barium strontium gallium oxide (BaSrGa<sub>4</sub>O<sub>8</sub>) (P1) by MACE-MPA-0 (machine-learned potential) => ΔH<sub>f</sub> -2.4 eV per atom
Be<sub>2</sub>STe (Pmc2<sub>1</sub>) by r2SCAN => ΔH<sub>f</sub> -0.8 eV per atom
Sc2Se2Te (R3m) by r2SCAN+rVV10 => ΔH<sub>f</sub> -1.7 eV per atom
Co<sub>3</sub>Ni<sub>3</sub>Ge<sub>2</sub>Si<sub>4</sub> (Pm) by PBEsol => ΔH<sub>f</sub> -0.4 eV per atom
Y-Ti-Zr-Ir compound YTiZrIr<sub>2</sub> (I-4m2) by TM => ΔH<sub>f</sub> -0.6 eV per atom
La4Y2Si3Se3 (C2/m) by PET-OMat-S (machine-learned potential) => ΔH<sub>f</sub> -1.3 eV per atom
Pd-Co-Ni compound Pd<sub>4</sub>Co<sub>5</sub>Ni (P-6m2) by r2SCAN (remark: doubtful: it includes the strain energy of another functional's geometry) => ΔH<sub>f</sub> 0.1 eV per atom
cadmium tin selenide (CdSn<sub>4</sub>Se<sub>5</sub>) (R-3m) by PBEsol => ΔH<sub>f</sub> -0.4 eV per atom
palladium tin sulfide (PdSnS) (Pca2<sub>1</sub>) by PET-OMat-S (machine-learned potential) => ΔH<sub>f</sub> -0.5 eV per atom
strontium zirconium lead oxide (Sr<sub>2</sub>ZrPbO<sub>6</sub>) (P2<sub>1</sub>/c) by r2SCAN+rVV10 (remark: doubtful: it includes the strain energy of another functional's geometry) => ΔH<sub>f</sub> -2.9 eV per atom
Mn3Co4Si (P4/mmm) by PBEsol => ΔH<sub>f</sub> -0.2 eV per atom
Ni2Se3S (C2/m), C2/m order with 33% unlike pairs by BEEF-vdW (remark: doubtful: it includes the strain energy of another functional's geometry) => ΔH<sub>f</sub> -0.2 eV per atom